DFT-PBEsol predicts that scandium cobalt aluminum germanide (Sc<sub>3</sub>CoAl<sub>3</sub>Ge<sub>2</sub>) [P-62m, #189] (+1% isotropic strain within the (10-10) plane) has a lowest optical phonon frequency at Γ (imaginary shown as negative) of 165.4 cm^-1. WC gives Heusler FeCo<sub>2</sub>Ge (-1.2% uniaxial deformation along [110]) a theoretical E<sub>g</sub> of 0.0 eV. When PbO2 (plattnerite, P42/mnm) is measured, the formation enthalpy is -277.4 kJ/mol (298.15 K). DFT (r2SCAN) gives lead oxide (PbO<sub>2</sub>) [I4<sub>1</sub>/amd, #141] a heat of formation of -0.9 eV per atom. DFT (r2SCAN) gives MgYScHfO<sub>6</sub> [R3, #146] a low-frequency dielectric constant of 16. r2SCAN+D3(BJ)-ATM gives Sr<sub>2</sub>Zn<sub>2</sub>Sb<sub>2</sub>O [P6<sub>3</sub>/mmc, #194] a hole effective mass m<sub>h</sub>* harmonically averaged over directions of 0.160 m_e. DFT (r2SCAN) predicts that Ca<sub>3</sub>Cd intermetallic [Pm-3m, #221] has an average volume per atom of 34 Å^3/atom. hybrid DFT (HSE06) predicts that HfTiZnGa intermetallic [I-4m2, #119] has a heat of formation of -0.3 eV per atom. hybrid DFT (HSE06) gives CsRbV2N4 [F-43m] (+2% uniaxial strain along [110], other dimensions held) a ⟨d<sub>NN</sub>⟩ of 2.197 Å, a d<sub>min</sub>(Cs–first shell) of 3.421 Å and a longest Cs bond length in the first coordination shell of 3.616 Å. rSCAN gives lutetium aluminum tantalum oxide (LuAlTa<sub>2</sub>O<sub>8</sub>) [Cmmm, #65] (keeping the ScAlTa<sub>2</sub>O<sub>8</sub> lattice) a theoretical min. direct gap of 2.986 eV. DFT-PBEsol predicts that TaMoRuPt [Ama2] has an electronic density of states near the Fermi level (within about 0.2 eV) of 0.917 states/eV per atom. PET-OMat-S (machine-learned potential) gives B3 BeS a lattice thermal conductivity at 300 K, averaged over x, y and z of 164.9 W m-1 K-1 and an average lattice thermal conductivity of the isotopically pure crystal at 300 K of 178.1 W m-1 K-1. MACE-MPA-0 (machine-learned potential) predicts that Y<sub>2</sub>AgP<sub>2</sub>O [C2/m, #12] has a bulk modulus of 85 GPa. MACE-MPA-0 (machine-learned potential) predicts that CaMg<sub>2</sub>As<sub>2</sub>O<sub>8</sub> [P-3, #147] has a lowest optical phonon frequency at Γ (imaginary shown as negative) of 63.80 cm^-1. DFT (r2SCAN) predicts that MgZn<sub>2</sub>SeTe<sub>2</sub> [I-4m2, #119] has an average volume per atom of 28 Å^3/atom. hybrid DFT (HSE06) gives SrIrCuZn [R3m] (-1.5% uniaxial strain along [1-100], other dimensions held) a theoretical E<sub>g</sub> of 0.0 eV. hybrid DFT (HSE06) predicts that WAlB [Cmcm] has an average volume per atom of 11 Å^3/atom. SevenNet-l3i5 (machine-learned potential) gives Zr<sub>6</sub>CB<sub>5</sub> [P4/mmm, #123] a c<sub>44</sub> of 58.24 GPa, a Hill-averaged Poisson ratio of 0.268, a longitudinal sound velocity v<sub>l</sub> (polycrystalline) of 7.292 km s⁻¹, a transverse sound velocity v<sub>t</sub> of the polycrystalline aggregate of 4.105 km s⁻¹ and a Debye characteristic temperature from elastic data of 557.5 K. PET-OMat-S (machine-learned potential) gives SrCaNb2B8 [Immm] a lowest optical phonon frequency at Γ (imaginary shown as negative) of 150.3 cm^-1. HSE12 predicts that BaSrZn2Si2 [P-3m1] has a lowest optical phonon frequency at Γ (imaginary shown as negative) of 78.08 cm^-1. rVV10 predicts that HfH2SeS [C2/m] (remark: doubtful: the cell may not be fully relaxed) has a frequency of the highest optical mode at Γ in the computed cell of 4260 cm^-1. DFT (r2SCAN) gives sodium lithium magnesium selenide (NaLiMgSe<sub>2</sub>) [P3m1, #156] (keeping the NaLiMgS<sub>2</sub> lattice) a theoretical min. direct gap of 3.345 eV. r2SCAN+D3(BJ) gives BiSbAlS<sub>4</sub>Br [Cm, #8] (-1.6% isotropic strain within the (001) plane) a longest Al bond length in the first coordination shell of 2.474 Å and an out-of-plane strain ε<sub>⊥</sub> for the (001) orientation of 1.980 %. LAK predicts that zirconium indium silicide (ZrInSi<sub>2</sub>) [P4/mmm, #123] has an electronic density of states near the Fermi level (within about 0.2 eV) of 0.546 states/eV per atom. DFT (r2SCAN) gives Lu<sub>2</sub>SSe<sub>2</sub> [Immm, #71] (remark: without LO-TO splitting) a highest optical phonon frequency at Γ of 276 cm^-1. DFT-PBEsol predicts that potassium gallium silicide (KGaSi) [P6<sub>3</sub>/mmc, #194] has an average volume per atom of 27 Å^3/atom. DFT (r2SCAN) predicts that cristobalite-type BAsO<sub>4</sub> [I-4, #82] has a theoretical E<sub>g</sub> of 5.4 eV. DFT (r2SCAN) gives lithium indium aluminum selenide (Li<sub>3</sub>InAl<sub>2</sub>Se<sub>6</sub>) [I-4, #82] an average volume per atom of 24 Å^3/atom. DFT-PBEsol gives ZnPbPAs [R3m] a bulk modulus of 57 GPa. r2SCAN+SOC gives YLaSi2 [Pmc21] a theoretical E<sub>g</sub> of 0.0 eV. hybrid DFT (HSE06) predicts that β-CoGa (+2% uniaxial deformation along [001]) (remark: without LO-TO splitting) has a highest optical phonon frequency at Γ of 239 cm^-1. DFT-PBEsol predicts that Y4N2Br3Cl3 [Cm] has a heat of formation of -2.1 eV per atom. DFT-PBEsol predicts that tantalum tungsten oxide (Ta<sub>2</sub>WO<sub>8</sub>) [Cm, #8] (+0.75% isotropic strain within the (001) plane) (remark: doubtful) has a d<sub>min</sub>(W–first shell) of 1.774 Å and a longest W bond length in the first coordination shell of 2.090 Å.